DFT results

optB88-vdW//rev-vdW-DF2 predicts that an adlayer of NiCp on Al-terminated Ni2Al3(10-11) (periodic surface cell of 1.93 square nanometres) (remark: not checked against measurements) has an average formation energy per adsorbate at a coverage of 3.6 nm⁻², relative to bulk Ni and gas-phase CH$_{4}$ and H$_{2}$ of 4.00 eV and an average formation energy per adsorbate at a coverage of 4.7 nm⁻², relative to bulk Ni and gas-phase CH$_{4}$ and H$_{2}$ of 4.61 eV.